DFT results

| Compound | Case | Method | Shortest Mo-Mo bond length at the adsorbate/surface interface [Å] | Nearest surface Mo distance from adsorbate H [Å] | Nearest surface Mo distance from adsorbate C [Å] | Nearest surface Mo distance from adsorbate O [Å] | r_max(C–C), adsorbate-internal bonds [Å] | Longest C–O bond in the adsorbed species [Å] |
|---|---|---|---|---|---|---|---|---|
| Mo(acac)3 on Mo(110) | acac: acetylacetonate | rev-vdW-DF2 | 2.61 | 2.04 | 2.27 | 2.02 | 1.51 | 1.41 |